First-principles data

compound	symmetry	method	density of states within about 0.2 eV of the Fermi level [states/eV per atom]	spin polarisation near the Fermi level [%]	largest spin moment on one atom [μB]
hafnium cobalt nickel silicide HfCoNiSi2	No. 119	DFT (PBE)	0.536	9.51	0.525